First-principles data

- HCHO on Ru(0001) precovered with 1.3 ethylbenzene molecules per nm², 1.59 nm² cell, PhEt: ethylbenzene: rev-vdW-DF2 (remark: this method missed its lab check on clean surfaces; the clean surface's cell may differ in width) adsorption energy difference from the bare surface (positive if weaker) -0.10 eV